Compound	Theory	VBO (film − the substrate) [eV]	CBO (film − the substrate) [eV]
cubic ZnS(110)/bixbyite Lu₂O₃(110) heterostructure	r2SCAN+rVV10 with HSE06 band edges	1.90	-0.417